Computed values

Task: estimate the r²SCAN ΔSCF result for a $\mathrm{La_{Zr}}$-$\mathrm{Nb_{Zr}}$ pair in monoclinic ZrO$_{2}$ (space group P2$_{1}$/c) (charge 0, atom: Nb with 7 O at 1.88 to 2.26 Å, part of the defect) (remark: such values missed their lab check, which had only other elements).
Answer: Nb 3d BE shift referenced to the niobium-on-zirconium defect with charge +1 -0.29 eV, initial-state component of the Nb 3d XPS chemical shift, referenced to niobium substituting for zirconium in the +1 charge state -0.32 eV and core-hole screening contribution to the Nb 3d binding-energy shift with respect to substitutional Nb_Zr with charge +1 0.03 eV

Q: What does r²SCAN ΔSCF give for Nb on Hf's site next to interstitial F in monoclinic HfO2 (space group P21/c) (charge 0, atom: Nb with 7 O at 1.90 to 2.26 Å, part of the defect) (remark: such values missed their lab check, which had only other elements)?
A: The Nb 3d BE shift referenced to the niobium-on-hafnium defect with charge +1 is -0.31 eV, the initial-state component of the Nb 3d XPS chemical shift, referenced to niobium substituting for hafnium in the +1 charge state is -0.32 eV and the core-hole screening contribution to the Nb 3d binding-energy shift with respect to substitutional Nb_Hf with charge +1 is 0.01 eV.